Calculated properties

| formula | symmetry | case | method | remark | result |
|---|---|---|---|---|---|
| monoclinic Y3In3AlGaN8 | Cm | uniaxial strain ∥ [001]: -1.2% | LDA | doubtful | hole mass (harmonic mean over directions) 0.817 m_e |
| LiBiHf2O6 | Fm-3m | - | PBEsol | doubtful | hole mass (harmonic mean over directions) 1.716 m_e |
| monoclinic InGaAlAs3 | Cm | - | PBE | doubtful: the gap is so narrow that the bands may be inverted | hole mass (harmonic mean over directions) 0.066 m_e |
| tetragonal Ba2HfZrO6 | P4/mmm | biaxially strained by -2.4% in the (110) plane, cell otherwise fixed | PBEsol | doubtful | hole mass (harmonic mean over directions) 1.219 m_e |
| trigonal CdZnTe2 | P3m1 | - | PBE | - | hole mass (harmonic mean over directions) 0.182 m_e; shear modulus (Hill average) 15.20 GPa; Young's modulus (Hill average) 40.24 GPa; elastic constant C11 57.09 GPa; elastic constant C12 30.51 GPa |
| monoclinic Cd3In2SiO8 | Cm | - | PBE | - | hole mass (harmonic mean over directions) 3.745 m_e |
| β-cristobalite SiO2 | Fd-3m | external pressure of 1.5 GPa | PBEsol | doubtful | hole mass (harmonic mean over directions) 1.524 m_e |
| rhombohedral NaLiBi2O6 | R3 | - | vdW-DF | doubtful | hole mass (harmonic mean over directions) 5.411 m_e |
| NaLiAsPN4 | I-4 | - | LDA | doubtful | hole mass (harmonic mean over directions) 1.366 m_e |
| monoclinic SnSSe | Cm | - | PBE+D3(BJ) | - | hole mass (harmonic mean over directions) 0.561 m_e |
| orthorhombic WMo3Se8 | Pmm2 | -1.5% isotropic strain within the (010) plane | GFN1-xTB (tight binding) | doubtful: it relaxed to a cell whose proportions differ from the given one's by over 8% | hole mass (harmonic mean over directions) 1.132 m_e; energy relative to the unstrained cell 4.868 meV/atom; mean in-plane stress, positive in tension -2.645 GPa |
| monoclinic Al2SiGeO7 | Cm | - | mBJ | doubtful | hole mass (harmonic mean over directions) 2.371 m_e |